Simulation summary

## cubic Al (aluminum) (Fm3̄m, cubic), compression ∥ [110], all other σij = 0
DFT-r2SCAN results
remark: past the first instability in r2SCAN
compressive true stress σ_true at 14% compressive strain: 39.3 GPa
compressive true stress σ_true at 16% compressive strain: 50.3 GPa
compressive true stress σ_true at 18% compressive strain: 63.2 GPa
compressive true stress σ_true at 20% compressive strain: 78.3 GPa
compressive true stress σ_true at 22% compressive strain: 96.0 GPa
compressive true stress σ_true at 24% compressive strain: 116.4 GPa